With TASK, we obtain for tetragonal PbZn₄Se₅ (space group I4̄m2, No. 119) (remark: doubtful) a m_h* (harmonic average over directions) of 0.414 m_0.

With r²SCAN+D4, we obtain for C4H7BrINTe2 (space group Cc) a m_h* (harmonic average over directions) of 2.149 m_0.

Calculations on monoclinic Pb₂Ti₄O₉F₂ (space group C2/m, No. 12) (+2% (010) biaxial strain, out-of-plane dimension fixed) with optB88-vdW (remark: doubtful) yield a m_h* (harmonic average over directions) of 3.184 m_0.

Calculations on PbHfS3 (space group R3c) (-1.6% biaxial strain in the (0001) plane) with GLLB-SC yield a m_h* (harmonic average over directions) of 0.724 m_0.

With GLLB-SC, we obtain for cubic magnesium telluride (space group F4̄3m, No. 216) (P = 4.5 GPa) a m_h* (harmonic average over directions) of 0.479 m_0.

With DFT (r2SCAN), we obtain for rhombohedral tin monocarbide (space group R3m, No. 160) a m_h* (harmonic average over directions) of 0.236 m_0.

With DFT-PBEsol, we obtain for orthorhombic Ca₂CdTe₃ (space group Immm, No. 71) (with the lattice vectors of Ca₂MgTe₃) a m_h* (harmonic average over directions) of 0.314 m_0, a Voigt–Reuss–Hill shear modulus of 23.30 GPa, a Hill-averaged Young's modulus of 60.22 GPa, a VRH Poisson's ratio of 0.292 and a longitudinal sound velocity v_l (polycrystalline) of 3.833 km s⁻¹.

With DFT (r2SCAN), we obtain for trigonal In₄GaScN₆ (space group P3, No. 143) (with the lattice vectors of In₄GaAlN₆) a m_h* (harmonic average over directions) of 0.498 m_0.

Calculations on rhombohedral CsKInBi (space group R3m, No. 160) (P = 1.5 GPa) with BLYP yield a m_h* (harmonic average over directions) of 0.671 m_0.

Calculations on orthorhombic W₃MoSe₆Te₂ (space group Pmm2, No. 25) with optB88-vdW (remark: doubtful) yield a m_h* (harmonic average over directions) of 0.629 m_0.

With rev-vdW-DF2, we obtain for hexagonal Ga₂AlB₃N₆ (space group P6̄2m, No. 189) (remark: doubtful) a m_h* (harmonic average over directions) of 0.694 m_0.

With DFT-PBEsol, we obtain for monoclinic AgAlSeSO₈ (space group C2/m, No. 12) (ordered C2/m structure with 100% unlike-atom pairs) (remark: doubtful) a m_h* (harmonic average over directions) of 5.518 m_0.

Calculations on trigonal GeSi₅ (space group P3̄m1, No. 164) with DFT (r2SCAN) yield a m_h* (harmonic average over directions) of 0.201 m_0.

With DFT (r2SCAN), we obtain for rhombohedral Li₂Lu₂Pd₂PbSi (space group R3m, No. 160) a m_h* (harmonic average over directions) of 0.199 m_0, a Voigt–Reuss–Hill shear modulus of 43.16 GPa, a Hill-averaged Young's modulus of 112.3 GPa, an elastic constant C11 of 166.5 GPa and an elastic constant C12 of 67.40 GPa.

Calculations on tetragonal K₃NbO₄ (space group I4̄2m, No. 121) with DFT-PBEsol (remark: doubtful) yield a m_h* (harmonic average over directions) of 5.106 m_0.

Calculations on Sc2S2Te (space group Immm) (+3% biaxial strain in the (001) plane) with DFT (r2SCAN) (remark: doubtful) yield a m_h* (harmonic average over directions) of 0.609 m_0.

Calculations on tetragonal AgCuMgSiS₄ (space group I4̄, No. 82) with DFT-PBEsol yield a m_h* (harmonic average over directions) of 0.584 m_0.

Calculations on an isolated sheet of ordered GeSe₀.₅Te₀.₅ with DFT (r2SCAN) yield a m_h* (harmonic average over directions) of 0.101 m_0.

Calculations on cubic CaSiO3 perovskite (space group Pm-3m) (-4.5% uniaxial strain along [001]) with LDA (VWN) yield a m_h* (harmonic average over directions) of 0.885 m_0.

Calculations on C6H9BrN2S2 (space group C2/c) with rVV10 (remark: doubtful) yield a m_h* (harmonic average over directions) of 8.523 m_0.

Calculations on tetragonal Sr₃Sc₂O₆ (space group I4/mmm, No. 139) with DFT (r2SCAN) yield a m_h* (harmonic average over directions) of 1.300 m_0.

With optPBE-vdW, we obtain for rhombohedral Bi₂S₂Te (space group R3m, No. 160) (remark: doubtful) a m_h* (harmonic average over directions) of 0.995 m_0.

With rev-vdW-DF2, we obtain for rhombohedral boron monoselenide (space group R3̄m, No. 166) (P = 3 GPa) a m_h* (harmonic average over directions) of 0.462 m_0.

With DFT (r2SCAN), we obtain for tetragonal Zn₄MnSe₄Te (space group I4̄, No. 82) a m_h* (harmonic average over directions) of 0.276 m_0, a Voigt–Reuss–Hill shear modulus of 25.12 GPa, a Hill-averaged Young's modulus of 66.01 GPa, an elastic constant C11 of 86.72 GPa, an elastic constant C12 of 42.13 GPa and an elastic constant C13 of 48.71 GPa.

With DFT (r2SCAN), we obtain for hexagonal zinc telluride (space group P6₃mc, No. 186) a m_h* (harmonic average over directions) of 0.282 m_0. Measurements on ZnTe (phase not stated) find a hole mass of 0.6 m_e (300 K, zincblende and wurtzite not distinguished).

Calculations on anti-K2NiF4-type Ca₄Bi₂O (uniaxial strain ∥ [100]: +1.5%) with LAK yield a m_h* (harmonic average over directions) of 0.201 m_0.

With TASK, we obtain for orthorhombic Ge₄H₁₁NO₂Te (space group Pmn2₁, No. 31) a m_h* (harmonic average over directions) of 2.730 m_0.

Calculations on monoclinic C₁₈H₁₂N₂S₂ (space group C2, No. 5) with rVV10 (remark: doubtful) yield a m_h* (harmonic average over directions) of 2.309 m_0.

With mTASK, we obtain for C2H8IN (space group C2/m) (remark: doubtful) a m_h* (harmonic average over directions) of 2.186 m_0.

With MGGAC, we obtain for tetragonal Ag₂CdSnTe₄ (space group I4̄2m, No. 121) a m_h* (harmonic average over directions) of 0.257 m_0 and a median energy of optical excitations of 4.348 eV.

Calculations on tetragonal La₅AgS₈ (space group I4̄, No. 82) with DFT (r2SCAN) yield a m_h* (harmonic average over directions) of 1.159 m_0.

With DFT (r2SCAN), we obtain for GaNbO4 (space group C2/m) (+1.5% uniaxial strain along [100]) (remark: doubtful) a m_h* (harmonic average over directions) of 2.423 m_0.